Simulation summary

Task: estimate the r2SCAN result for the point defect Ag_Rh in PtRh3 (Pm-3m, cubic) (1/24 substitution).
Answer: near-Fermi-level density of states (DOS, window half-width ≈ 0.4 eV) 1.454 states/eV per atom

Q: What does r2SCAN+D3(BJ) give for the neutral point defect v_W (site 1 of 3) in ordered W1.5Mo0.5C (P2/m, monoclinic) (supercell of 36 atoms)?
A: The near-Fermi-level density of states (DOS, window half-width ≈ 0.4 eV) is 0.469 states/eV per atom.

Q: What does LDA give for the neutral point defect v_Sb in Zr4Sb2AsP (P-3m1, trigonal) (supercell of 32 atoms)?
A: The near-Fermi-level density of states (DOS, window half-width ≈ 0.4 eV) is 0.421 states/eV per atom.

Task: estimate the HSE06 result for the point defect Hf_Nb (site 3 of 3) in VNb5 (C2/m, monoclinic) (1/20 substitution).
Answer: near-Fermi-level density of states (DOS, window half-width ≈ 0.4 eV) 1.128 states/eV per atom

Task: estimate the PBEsol result for a neutral Bi vacancy (site 1 of 3) in Ba2YAg3Bi4 (P-4m2) (30-atom cell).
Answer: near-Fermi-level density of states (DOS, window half-width ≈ 0.4 eV) 0.459 states/eV per atom

Q: What does rSCAN give for Fe substituting for Ni (site 2 of 3) in NiAl (P3m1) (8.33% Fe)?
A: The near-Fermi-level density of states (DOS, window half-width ≈ 0.4 eV) is 0.552 states/eV per atom, the spin polarisation near the Fermi level is -24.31 %, the M_tot per cell is 4.385 μB and the highest spin moment of any atom is 3.065 μB.

Task: estimate the r2SCAN result for Cl substituting for P in YRu4P12 (Im-3) (1 in 24).
Answer: near-Fermi-level density of states (DOS, window half-width ≈ 0.4 eV) 0.106 states/eV per atom

Q: What does TPSS give for IrLi6KO6 (R-3m, rhombohedral)?
A: The near-Fermi-level density of states (DOS, window half-width ≈ 0.4 eV) is 0.287 states/eV per atom, the spin polarisation near the Fermi level is -85.52 % and the highest spin moment of any atom is 1.166 μB.

Task: estimate the HSE06 result for the point defect Cu_Ag in AgPd2Ca3 (P4/mmm, tetragonal) (1/4 substitution).
Answer: near-Fermi-level density of states (DOS, window half-width ≈ 0.4 eV) 0.325 states/eV per atom

Q: What does r2SCAN-L give for the point defect Ge_Ru in Al3Ru2 (I4/mmm, tetragonal) (1/10 substitution)?
A: The near-Fermi-level density of states (DOS, window half-width ≈ 0.4 eV) is 0.309 states/eV per atom.

Q: What does r2SCAN+SOC give for the neutral point defect W_Ru (site 2 of 2) in Ru6WV (P-6m2, hexagonal) (supercell of 24 atoms)?
A: The near-Fermi-level density of states (DOS, window half-width ≈ 0.4 eV) is 0.952 states/eV per atom.

Task: estimate the PBEsol result for the point defect Ta_Ge (site 2 of 2) in hexagonal FeGe (P6/mmm, hexagonal) (1/18 substitution).
Answer: near-Fermi-level density of states (DOS, window half-width ≈ 0.4 eV) 0.826 states/eV per atom, spin polarisation near the Fermi level -52.70 %, M_tot per cell 21.18 μB and highest spin moment of any atom 1.470 μB

Task: estimate the HSE06 result for the point defect Al_Ge (6-fold site) in V3TiC2Ge2 (P3m1, trigonal) (1/8 substitution).
Answer: near-Fermi-level density of states (DOS, window half-width ≈ 0.4 eV) 0.394 states/eV per atom

Q: What does LDA give for the point defect B_C (next to 3 Hf and 3 Zr) in Zr2Hf2C3 (P-1, triclinic) (1/12 substitution)?
A: The near-Fermi-level density of states (DOS, window half-width ≈ 0.4 eV) is 0.356 states/eV per atom.

Task: estimate the PBEsol result for the neutral point defect Sn_Ga (4-fold site) in SnGa3Cu4La2 (P-4m2, tetragonal) (supercell of 30 atoms).
Answer: near-Fermi-level density of states (DOS, window half-width ≈ 0.4 eV) 0.539 states/eV per atom

Task: estimate the r2SCAN result for Br substituting for S (next to 3 Hf and 3 Zr) in HfZr3C2S2 (P3m1) (1 in 8).
Answer: near-Fermi-level density of states (DOS, window half-width ≈ 0.4 eV) 0.256 states/eV per atom

Task: estimate the PBEsol result for Mo2CoNi2Si4 (Imm2).
Answer: near-Fermi-level density of states (DOS, window half-width ≈ 0.4 eV) 0.529 states/eV per atom, VRH shear modulus G 68.75 GPa, polycrystalline Young's modulus (Hill) 184.2 GPa, maximum phonon frequency at Γ (simulation cell) 388.6 cm⁻¹, ν (Hill average) 0.340 and isotropic aggregate V_P 6.617 km/s

Q: What does LDA give for the neutral point defect In_N in In2Mg6N (Fm-3m, cubic) (supercell of 72 atoms)?
A: The near-Fermi-level density of states (DOS, window half-width ≈ 0.4 eV) is 0.372 states/eV per atom.

Task: estimate the r2SCAN result for the neutral point defect v_Bi in Bi3Sc8AsTe4 (R-3m, rhombohedral) (supercell of 32 atoms).
Answer: near-Fermi-level density of states (DOS, window half-width ≈ 0.4 eV) 0.606 states/eV per atom

Task: estimate the PBEsol result for a neutral Pt-on-In antisite in SrPtAuIn (R3m) (32-atom cell).
Answer: near-Fermi-level density of states (DOS, window half-width ≈ 0.4 eV) 0.393 states/eV per atom

Q: What does BEEF-vdW give for AlGaZnSc (Pmmm, orthorhombic)?
A: The near-Fermi-level density of states (DOS, window half-width ≈ 0.4 eV) is 0.326 states/eV per atom.

Q: What does HISS give for the point defect P_Te in ScTeSe (Cmcm, orthorhombic) (P doping level: 12.5%)?
A: The near-Fermi-level density of states (DOS, window half-width ≈ 0.4 eV) is 0.089 states/eV per atom.

Task: estimate the PBEsol result for the point defect Ru_Ga in Ga4Mn (R-3m, rhombohedral) (1/24 substitution).
Answer: near-Fermi-level density of states (DOS, window half-width ≈ 0.4 eV) 0.415 states/eV per atom, spin polarisation near the Fermi level 9.95 %, M_tot per cell 1.389 μB and highest spin moment of any atom 1.000 μB

Task: estimate the r2SCAN+D3(BJ) result for the neutral point defect Nb_W (site 3 of 3) in W3NbS5Se3 (P3m1, trigonal) (supercell of 36 atoms).
Answer: near-Fermi-level density of states (DOS, window half-width ≈ 0.4 eV) 0.291 states/eV per atom